DFT results

[r2SCAN on r2SCAN+rVV10 geometries] AlN(0001), with three F for every four top Al atoms, surface Al atom (bonded to 3 N, and to Cl of the adsorbate; 1.7 Å below the adsorbate-free surface's top heavy atom; one of 2 alike) beside intact adsorbed HfCl4, coverage 1.00 per nm² (remark: the slab has an unscreened polarization field; a bond of the surface opens): Bader charge on Al in the ground state = 2.39 e, Bader charge on core-ionised Al, counting the hole's positive charge = 2.61 e
[r2SCAN on r2SCAN+rVV10 geometries] clean RuAl(110) slab, surface Al atom (bonded to 6 Ru and 3 Al, and to 2 C and Ru of the adsorbate; 0.1 Å below the adsorbate-free surface's top heavy atom) beside intact adsorbed tricarbonyl(2,3-dimethylbutadiene)ruthenium, θ = 1.00 nm⁻² (remark: at best metastable, as a reacted form is lower): Bader charge on Al in the ground state = 2.07 e, Bader charge on core-ionised Al, counting the hole's positive charge = 0.82 e
[r2SCAN on r2SCAN+rVV10 geometries] clean NiAl(110) slab, surface Al atom (bonded to 6 Ni and 4 Al, and to Cl of the adsorbate; level with the adsorbate-free surface's top heavy atom) beside reacted Si2Cl6 (split into Cl5Si2 (on Ni) and Cl (on Al and Ni)), θ = 1.08 nm⁻² (remark: other products may be lower): Bader charge on Al in the ground state = 1.77 e, Bader charge on core-ionised Al, counting the hole's positive charge = 0.32 e
[r2SCAN on r2SCAN+rVV10 geometries] bare α-Al2O3(0001), surface Al atom (bonded to 3 O, and to F of the adsorbate; 0.6 Å above the adsorbate-free surface's top heavy atom) beside intact adsorbed MoF6, coverage 0.73 per nm² (remark: partly dissociated, with a bond stretched by over 18%; at best metastable, as a reacted form is lower; a bond of the surface opens): Bader charge on Al in the ground state = 2.49 e, Bader charge on core-ionised Al, counting the hole's positive charge = 2.98 e
[r2SCAN on r2SCAN+rVV10 geometries] O/TiN(111) (1 ML in bulk-continuation N sites, 1/3 of the O present as OH), Al atom (in C5H14AlO; bonded to O and 2 C, and to O of the surface) of reacted AlMe2(OiPr) (turned into C5H14AlO (with H from the slab, on O)), θ = 1.08 nm⁻² (remark: an idealized termination; other products may be lower; the hole is probably overscreened in this small cell): Bader charge on core-ionised Al, counting the hole's positive charge = 2.61 e, number of electrons gained by the adsorbate on core-hole formation from Bader analysis, which overestimates the charge transfer = 0.32
[r²SCAN] an extra Al atom in amorphous CaMgSi2O6, charge 0, mean over cells (remark: a learned potential made the glass; charge or spin leaves the guest in some cells): atoms-in-molecules charge of Al at the migration TS = 2.12 e, total magnetic moment at the transition state of migration = 1 μ_B, shortest interatomic distance to Al at the migration transition state = 1.79 angstrom, strain energy of the glass at the transition state of migration = 10.78 eV
[r2SCAN on r2SCAN+rVV10 geometries] amorphous SiO2 surface at a coverage of 4.1 OH per nm², Al atom (bonded to 2 C and Cl, and to O of the surface) of intact adsorbed AlMe2Cl, θ = 0.69 nm⁻² (remark: one small patch, and a learned potential made the glass; the surface is metastable, as it has a lower form): Bader charge on Al in the ground state = 2.33 e, Bader charge on core-ionised Al, counting the hole's positive charge = 2.46 e, number of electrons gained by the adsorbate on core-hole formation from Bader analysis, which overestimates the charge transfer = 0.12
[r²SCAN] orthorhombic Mo2C (Pbcn, #60), Al diffusion by exchange with a vacancy, substituting for Mo, with an Mo vacancy partner, cell setting a < c < b: Bader charge on Al at the saddle point = 2.04 e, μ(Al) at the transition state = 0.0 μ_B, relaxation volume ΔV_rel at the transition state = -3.2 Å³, d_min(Al-C) at the TS = 2.08 angstrom, d_min(Al-Mo) at the TS = 2.71 angstrom
[r²SCAN] tetragonal MoSi2 (I4/mmm, #139), Al_i migration: Bader charge on Al at the saddle point = 1.95 e, μ(Al) at the transition state = 0.0 μ_B, relaxation volume ΔV_rel at the transition state = 22.1 Å³, d_min(Al-Si) at the TS = 2.22 angstrom, d_min(Al-Mo) at the TS = 2.48 angstrom
[r²SCAN] Al_Ti substitutional defect in amorphous TiSi, average over sites (remark: a learned potential made the glass): net Bader charge of Al = 1.09 e, volume enclosed by the zero-flux surfaces around Al = 10.9 Å³, Al magmom = 0.0 μ_B, minimum interatomic distance to Al = 2.56 angstrom
[rev-vdW-DF2] Al adatom on free-standing 1L 1H-TaS2 with one top-face S atom exchanged for O, binding site reached from above the sheet: net Bader charge of Al = 0.99 e, μ_Al (Hirshfeld) = 0.00 μ_B, net spin magnetization = 0 μ_B, shortest Al-O distance = 1.92 angstrom, shortest Al-Ta distance = 3.21 angstrom
[r²SCAN] hexagonal NbN (P-6m2, #187), Al dopant on a Nb site (AlNb): Al Bader charge = 2.33 e, μ(Al) = 0.0 μ_B, V_rel = -2.9 Å³, minimum Al-N distance = 2.22 angstrom, minimum Al-Nb distance = 2.86 angstrom
[r2SCAN on r2SCAN+rVV10 geometries] β-Si3N4(0001) surface with 6.0 NH2 and 6.0 NH groups per nm², Al atom (bonded to 2 C and Cl, and to N of the surface) of intact adsorbed AlMe2Cl, θ = 0.67 nm⁻²: Bader charge on Al in the ground state = 2.33 e, Bader charge on core-ionised Al, counting the hole's positive charge = 2.45 e, number of electrons gained by the adsorbate on core-hole formation from Bader analysis, which overestimates the charge transfer = 0.18
[r2SCAN+rVV10] one Al atom on free-standing monolayer h-BN with a single B vacancy whose 3 rim atoms are replaced by O, where it lands: net Bader charge of Al = 0.68 e, μ_Al (Hirshfeld) = 0.36 μ_B, net spin magnetization = 1 μ_B, shortest Al-O distance = 2.04 angstrom, shortest Al-B distance = 2.45 angstrom
[r2SCAN+rVV10] isolated Al atom on defective free-standing ML 1T-PtS2 (one V_S, upper S sublayer), binding site reached from above the sheet: net Bader charge of Al = 2.02 e, μ_Al (Hirshfeld) = 0.03 μ_B, net spin magnetization = 1 μ_B, shortest Al-Pt distance = 2.30 angstrom
[r2SCAN on r2SCAN+rVV10 geometries] bare C54-TiSi2(001), Al atom (bonded to 3 C, and to Si and 2 Ti of the surface) of intact adsorbed AlMe3, coverage 0.64 per nm² (remark: the thin slab distorts; the surface is metastable, as it has a lower form; a bond of the surface opens): Bader charge on Al in the ground state = 2.14 e, Bader charge on core-ionised Al, counting the hole's positive charge = 1.48 e, number of electrons gained by the adsorbate on core-hole formation from Bader analysis, which overestimates the charge transfer = 1.24
[r²SCAN] tetragonal TaTiN2 (I41/amd, #141), Al diffusion by exchange with a vacancy, alloy with ordered site occupancy, diffusing atom at a N lattice site, forming a pair with a missing N atom: Bader charge on Al at the saddle point = 0.94 e, μ(Al) at the transition state = 0.0 μ_B, relaxation volume ΔV_rel at the transition state = 16.3 Å³, d_min(Al-N) at the TS = 1.90 angstrom, d_min(Al-Ti) at the TS = 2.30 angstrom, d_min(Al-Ta) at the TS = 2.40 angstrom
[r2SCAN+rVV10] Al adatom on free-standing 1L 1H-WS2 with one top-face S atom exchanged for O, binding site reached from above the sheet: net Bader charge of Al = 1.02 e, shortest Al-O distance = 1.86 angstrom
[r²SCAN] tetragonal W2N (I41/amd, #141), Al_i migration: QTAIM charge of Al in the ground-state configuration = 1.63 e, magnetic moment of Al in the lowest-energy state = 0.0 μ_B, relaxation volume Ω_rel of the lowest-energy state = 21.2 Å³, shortest Al–W interatomic distance in the most stable configuration = 2.29 angstrom, shortest Al–N interatomic distance in the most stable configuration = 2.70 angstrom
[r²SCAN] monoclinic ZnGaInO4 (P2/m, #10), Hf-Al pair (HfIn–AlGa), Ga and Zn ordered in rows, charge +1, on the In site with 6 O at 2.17 to 2.23 Å, atom: Al with 5 O at 1.81 to 2.00 Å, part of the defect: ground-state Bader charge of Al = 2.50 e
[r²SCAN] hexagonal Os (P63/mmc, #194), substitutional Al atom (AlOs): Al Bader charge = 2.25 e, μ(Al) = 0.0 μ_B, V_rel = 0.2 Å³, minimum Al-Os distance = 2.70 angstrom
[r²SCAN] GaN (P63mc), Al on Ga's site at the I2 stacking fault on (0001), charge 0: net atomic charge of Al from Bader analysis, site nearest the fault plane = 2.49 e, nearest-neighbor distance of Al on the site nearest the fault plane = 1.897 angstrom, aluminum Bader net charge away from the fault (bulk-like site) = 2.50 e, shortest bond length of Al in the bulk-like region away from the fault = 1.896 angstrom, relaxation volume far from the fault = -2.0 Å³
[r²SCAN] bixbyite In2O3 (Ia-3), Al on In's site next to Si on In's site, charge +1, on the In site with 6 O at 2.18 Å and the In site with 6 O at 2.13 to 2.23 Å, atom: Al with 5 O at 1.84 to 1.96 Å, part of the defect: ground-state Bader charge of Al = 2.50 e
[r2SCAN on r2SCAN+rVV10 geometries] clean cubic TaN(100) in a distorted geometry, Al atom (bonded to 3 Cl, and to N of the surface) of intact adsorbed AlCl3, θ = 0.65 nm⁻² (remark: the thin slab distorts; the surface is metastable, as it has a lower form): Bader charge on Al in the ground state = 2.38 e, Bader charge on core-ionised Al, counting the hole's positive charge = 2.44 e, number of electrons gained by the adsorbate on core-hole formation from Bader analysis, which overestimates the charge transfer = 0.61
[r²SCAN] an extra Al atom in amorphous Na2Si2O5, charge +3, mean over cells (remark: a learned potential made the glass): atoms-in-molecules charge of Al at the migration TS = 2.58 e, total magnetic moment at the transition state of migration = 0 μ_B, shortest interatomic distance to Al at the migration transition state = 1.75 angstrom, strain energy of the glass at the transition state of migration = 8.23 eV
[r²SCAN] monoclinic HfO2, Sn-Al pair (SnHf–AlHf), charge -1, atom: Al with 6 O at 1.85 to 2.10 Å, part of the defect: ground-state Bader charge of Al = 2.52 e
[r2SCAN on r2SCAN+rVV10 geometries] Ru(0001) surface with a 1/4 ML p(2×2) oxygen adlayer in hcp hollow sites, Al atom (bonded to 3 Cl, and to O of the surface) of intact adsorbed AlCl3, θ = 0.99 nm⁻²: Bader charge on Al in the ground state = 2.40 e, Bader charge on core-ionised Al, counting the hole's positive charge = 2.60 e, number of electrons gained by the adsorbate on core-hole formation from Bader analysis, which overestimates the charge transfer = 0.42
[r2SCAN on r2SCAN+rVV10 geometries] pristine aluminum (111) substrate, surface Al atom (bonded to 6 Al, and to N of the adsorbate; 0.6 Å above the adsorbate-free surface's top heavy atom; one of 2 alike) beside intact adsorbed Hf(NMe2)4, θ = 0.91 nm⁻²: Bader charge on Al in the ground state = 0.78 e, Bader charge on core-ionised Al, counting the hole's positive charge = -0.38 e
[r2SCAN on r2SCAN+rVV10 geometries] gaseous aluminium monochloride (AlCl), Al atom (bonded to Cl), isolated, in vacuum: Bader charge on Al in the ground state = 0.83 e, Bader charge on core-ionised Al, counting the hole's positive charge = 1.45 e
[r²SCAN] W(110)/a-Al2O3/W(110), Al atom (bonded to 2 O at 1.80 to 1.85 Å, 3 W at 2.61 to 3.24 Å and 1 Al at 2.81 Å; 2.1 Å into the amorphous Al2O3 from the electrode's outer plane) in a stack (remark: one small model of the interface; the stack has a lower, rebuilt form): Bader charge on Al in the ground state = 2.02 e, occupancy gain of the atom carrying the core hole (states within about ±1 eV of EF) = 0.05
[r²SCAN] Al on Ni's site in amorphous Ni60Nb40, mean over sites (remark: a learned potential made the glass): net Bader charge of Al = 1.19 e, volume enclosed by the zero-flux surfaces around Al = 8.7 Å³, Al magmom = 0.0 μ_B, minimum interatomic distance to Al = 2.31 angstrom
[r2SCAN on r2SCAN+rVV10 geometries] pristine tungsten (110) substrate, Al atom (in C2H6Al; bonded to 2 C, and to 4 W of the surface) of reacted AlMe2Cl (split into C2H6Al (on W) and Cl (on W)), θ = 0.88 nm⁻² (remark: other products may be lower): Bader charge on Al in the ground state = 1.80 e, Bader charge on core-ionised Al, counting the hole's positive charge = 0.86 e, number of electrons gained by the adsorbate on core-hole formation from Bader analysis, which overestimates the charge transfer = 1.66